Calculated properties

[DFT-r2SCAN] tetragonal Mo1 N1 Zr1 (space group P4/nmm, #129): density of states within about 0.2 eV of the Fermi level = 0.392 states/eV per atom
[DFT-r2SCAN] omega-Nb (space group P6/mmm, #191): density of states within about 0.2 eV of the Fermi level = 0.942 states/eV per atom, mean Fermi velocity = 4.893 10⁵ m/s
[DFT (LDA)] CaScCu2Ge2 (space group P-3m1): density of states within about 0.2 eV of the Fermi level = 0.387 states/eV per atom
[PBEsol+SOC] monoclinic Ni2 Pt2 W1 (space group C2/m, #12): density of states within about 0.2 eV of the Fermi level = 0.758 states/eV per atom
[DFT-PBEsol] trigonal Mg1 Pd3 Pt2 (space group P-3m1, #164): density of states within about 0.2 eV of the Fermi level = 0.859 states/eV per atom, elastic constant C11 = 299.9 GPa, elastic constant C12 = 164.6 GPa, elastic constant C13 = 102.3 GPa, elastic constant C33 = 373.6 GPa, elastic constant C44 = 32.02 GPa
[HISS] tetragonal C1 Ca1 Ge1 (space group P4/nmm, #129): density of states within about 0.2 eV of the Fermi level = 0.152 states/eV per atom
[MGGAC] orthorhombic Al5 Ir1 (space group Pmmm, #47), +2.4% biaxial strain in the (010) plane: density of states within about 0.2 eV of the Fermi level = 0.333 states/eV per atom
[DFT-r2SCAN] TiAl3-type TaPt3: density of states within about 0.2 eV of the Fermi level = 0.352 states/eV per atom, mean Fermi velocity = 5.721 10⁵ m/s, Drude plasma energy (mean over directions) = 4.606 eV, Drude plasma energy (in the basal plane) = 4.296 eV, Drude plasma energy (along c) = 5.172 eV, resistivity times mean free path, ρλ (mean over directions) = 14.89 10⁻¹⁶ Ω m²
[r2SCAN+SOC] monoclinic Al1 Pd1 Te4 (space group C2/m, #12), -1.6% biaxial strain in the (001) plane: density of states within about 0.2 eV of the Fermi level = 0.403 states/eV per atom
[DFT-HSE06] Ta2TiW5 (space group Pmm2): density of states within about 0.2 eV of the Fermi level = 0.694 states/eV per atom
[LAK] tetragonal Ru2 Si2 Zr1 (space group I4/mmm, #139), on the lattice of ZrNi2Si2: density of states within about 0.2 eV of the Fermi level = 0.596 states/eV per atom
[DFT-r2SCAN] orthorhombic ordered Sn0.5Ge0.25Si0.25 (space group Pmm2, #25): density of states within about 0.2 eV of the Fermi level = 0.035 states/eV per atom
[DFT-PBEsol] rhombohedral Mg3 Sn1 Te4 (space group R-3m, #166): density of states within about 0.2 eV of the Fermi level = 0.057 states/eV per atom
[DFT-HSE06] Ta2W3Mo4 (space group P-3m1) (remark: doubtful): density of states within about 0.2 eV of the Fermi level = 0.275 states/eV per atom
[DFT-HSE06] Co3PtSi4 (space group R3), on the lattice of Co3NiSi4: density of states within about 0.2 eV of the Fermi level = 0.296 states/eV per atom
[DFT-PBEsol] tetragonal Sb2 Si2 Ta1 V1 (space group P4mm, #99): density of states within about 0.2 eV of the Fermi level = 0.247 states/eV per atom, shear modulus (Hill average) = 110.8 GPa, Young's modulus (Hill average) = 265.3 GPa, elastic constant C11 = 266.7 GPa, elastic constant C12 = 95.05 GPa, elastic constant C13 = 80.73 GPa
[MS2] hexagonal Ca1 Ga3 Ru2 (space group P6/mmm, #191): density of states within about 0.2 eV of the Fermi level = 0.801 states/eV per atom
[HSEsol] Ta5Cr (space group C2/m), +2% uniaxial strain along [001]: density of states within about 0.2 eV of the Fermi level = 0.827 states/eV per atom, energy relative to the unstrained cell = 3.811 meV/atom, uniaxial stress, positive in tension = 3.701 GPa
[TM] tetragonal Ag1 V1 (space group P4/nmm, #129): density of states within about 0.2 eV of the Fermi level = 0.964 states/eV per atom
[DFT-PBEsol] rhombohedral As3 Bi2 Ga3 In2 (space group R3m, #160): density of states within about 0.2 eV of the Fermi level = 0.127 states/eV per atom
[DFT-HSE06] tetragonal Cu1 Ni2 W1 (space group I-4m2, #119): density of states within about 0.2 eV of the Fermi level = 0.590 states/eV per atom, mean Fermi velocity = 3.259 10⁵ m/s
[DFT-r2SCAN] CaCu4P2 (space group R-3m), -0.5% biaxial strain in the (0001) plane: density of states within about 0.2 eV of the Fermi level = 0.192 states/eV per atom, energy relative to the unstrained cell = 0.565 meV/atom, mean in-plane stress, positive in tension = -1.274 GPa
[TASK] hexagonal Cu3 Ta4 (space group P6/mmm, #191): density of states within about 0.2 eV of the Fermi level = 0.664 states/eV per atom
[DFT-HSE06] orthorhombic Cu2 Pt1 Ti1 (space group Cmmm, #65): density of states within about 0.2 eV of the Fermi level = 0.358 states/eV per atom, mean Fermi velocity = 5.435 10⁵ m/s